At the r2SCAN with HSE06 band edges level, a Cd substitutional on Ba (Cd<sub>Ba</sub>) in tetragonal BaTiO<sub>3</sub> (remark: the perfect host is probably unstable at 0 K) shows a lower end of the stable charge-state range of 0.00 e.
At the harmonic transition-state theory on optB88-vdW//rev-vdW-DF2 level, the reaction Al(CH3CH(CH2)CH3)2(Cp)* → Al(CH3CH(CH2)CH3)2* + (Cp)* on Al/Cu-terminated θ-CuAl2(101) (remark: the same calculation in rev-vdW-DF2 missed its lab check on barriers; only an estimate, as no saddle converged) shows a log10 of the forward rate coefficient in s⁻¹ at 200 °C of 8.8, a log10 of the forward rate coefficient in s⁻¹ at 300 °C of 9.6, a log10 of the forward rate coefficient in s⁻¹ at 400 °C of 10.1, a log10 of the reverse reaction rate per site in s⁻¹ at unit coverages and 300 °C of 7.1 and a reactive sticking coefficient at 300 °C (log10) of 0.0.
At the r2SCAN meta-GGA level, an O atom (bonded to 2 In and 1 Ga; 2.74 Å from the defect) at an O vacancy holding two H (charge 0; as two H on metals; the missing O was bonded to 3 In and 1 Zn; nearest metals In at 2.0 Å, Zn at 2.1 Å, In at 2.2 Å, In at 2.3 Å and Zn at 3.6 Å) in amorphous In-Ga-Zn-O (In:Ga:Zn = 2:1:2) (remark: not checked against measurements; a learned potential made the glass; with the core hole its sign may differ) shows an O 1s binding energy shift in the initial-state approximation, relative to the O mean in the pristine film of 0.06 eV and an O 1s binding energy shift in the initial-state approximation, relative to the same atom without the defect of -0.22 eV.
At the r2SCAN meta-GGA level, fcc Rh Σ7 (321)[-111] symmetrical tilt boundary containing Zr (one solute atom per 0.81 nm²) (remark: not checked against measurements; the host has moments that may be an artifact) shows an E(solute at its as-cleaved free-surface site) − E(solute on a substitutional site in bulk Rh) of -0.43 eV.
At the RPBE level, interstitial H at the coincidence interface of tetragonal MoSi2(110) with O-terminated α-quartz SiO2(0001) (one solute atom per 1.59 nm², matched at 9:7 surface cells, rotated by 19°, SiO2 strained by 4.4% and 4%) (remark: the same calculation in r2SCAN missed its lab check; an idealized interface, with no sites tried inside the SiO2; the partner has distorted; the conductor would break within itself first; the fracture surfaces are metastable; the bare oxygen-rich face may have a lower form) shows a Rice-Wang change in work of separation per solute atom, solute on the MoSi<sub>2</sub> fracture surface (negative if embrittling) of -0.09 eV.
According to RPBE on r2SCAN geometries, Mn diffusion via vacancies in TaB<sub>2</sub> (P6/mmm) (on Ta's site, paired with a vacancy of Ta) (remark: not checked against measurements) has a solute–vacancy binding energy (positive = attractive) of -0.01 eV.
According to PBEsol on HSE06 geometries, a Pt substitutional on Ga (Pt<sub>Ga</sub>) in GaAs (charge -2, spin 1/2, about Cs symmetry) has a total net spin on arsenic atoms of 0.48 electrons, a total net spin on gallium atoms of 0.19 electrons and a total net spin on platinum atoms of 0.33 electrons.
According to ωB97X-D3(BJ), the gas-phase reaction Mo(MeCp)(CO)(NO) + Si(OH)3(Si(OH)3) → Mo(Si(OH)3)2(MeCp)(CO)(NO) (second reactant: a molecular model of an oxygen vacancy, which is an Si-Si bond; surface modeled: silica) has a reaction entropy ΔS<sub>r</sub> (298 K, 1 bar) of -234.1 J/(mol K) and a reaction zero-point energy change ΔE<sub>ZPE</sub> of 13.7 kJ/mol.
According to r2SCAN meta-GGA, the complex formed by a Si substitutional on Ga and a N self-interstitial (Si<sub>Ga</sub>–N<sub>i</sub>) in GaN (charge +1, Cs symmetry, local vibrational mode: the 3rd highest of 11, mainly a stretch of N-Si) has a harm. freq. of 832 1/cm, an ω<sub>harm</sub> (defect ²⁸Si → ³⁰Si) of 825 1/cm and a mode wavenumber in the harmonic approximation (one N 1.76 Å from the defect's Si labelled as ¹⁵N rather than ¹⁴N) of 815 1/cm.
At the r2SCAN+rVV10 level, a C atom (in C4H12NSi; bonded to 3 H and N; one of 2 alike) of reacted SiMe3(NMe2) (split into C4H12NSi (on Al and O) and CH3 (on Al)) on bare a-Al<sub>2</sub>O<sub>3</sub> (coverage 0.90 per nm²) (remark: one small patch, and a learned potential made the glass; other products may be lower) shows a shortest C-H bond distance of 1.09 angstrom, a distance from C to its farthest bonded H neighbor of 1.10 angstrom, a d_C-N of 1.47 angstrom and a height along the surface normal, measured from the adsorbate-free slab's topmost heavy atom of 1.5 angstrom.
According to r2SCAN meta-GGA, F on O's site in HfZrO4 (Pc) (on the O site with 1 Hf + 2 Zr neighbours at a mean 2.11 Å, net spin 0 μB at charge +1 and 1 μB at charge 0, in a metastable form at charge +1) (remark: such energies were too low in their lab check) has a vertical optical transition energy for electron ionization at q = 0 of 0.81 eV.
According to RPBE//r2SCAN+rVV10, the reaction SiH2CH3* → SiH(CH3)* + H* (decomposition of an adsorbed fragment; the group's H moves to a surface Ge atom that is two bonds from its site, and its Si atom bonds to a surface Ge atom that is two bonds from its site) at the two atoms of one dimer (Ge-SiH2CH3 and Ge-H) on clean Ge(001)-(2×1) apart from the reaction site (2.56 nm² cell) (remark: not checked against measurements) has an E<sub>rxn</sub> of 0.28 eV and an E<sub>rxn</sub> to the product, at the best site located of 0.09 eV.